| compound | space group | system | lab value | functional | calculated band gap [eV] |
|---|---|---|---|---|---|
| monoclinic MoPt2S6 | C2/m, monoclinic | - | - | r2SCAN+rVV10 | 0.00 |
| monoclinic MgPb3Sn2Te6 | C2/m, monoclinic | 2 GPa | - | DFT-r2SCAN | 0.66 |
| orthorhombic Mg2SiO4 | Cmc21, orthorhombic | biaxially strained by -1.2% in the (001) plane | unstrained Mg2SiO4 (forsterite, Pnma): band gap 8.7 eV (300 K, normal-incidence specular reflectance) | DFT-HSE06 | 6.89 |
| Li4OBrI | I4mm | - | - | DFT-PBEsol | 4.43 |
| Li2MgZrSe4 | P2/m | - | - | DFT-HSE06 | 1.30 |
| triclinic AuO2F6 | P-1, triclinic | 3 GPa | - | rVV10 | 0.45 |
| ε-Bi2O3 | - | biaxially strained by +3% in the (100) plane | Bi2O3 (phase not stated): band gap 2.8 eV (n-type) | DD-r2SCANH | 4.05 |
| rhombohedral ordered Mg0.4Hg0.2Zn0.4Te | R3m, rhombohedral | [0001]–[11-20] shear strain: +2.25% | - | DFT (LDA) | 0.72 |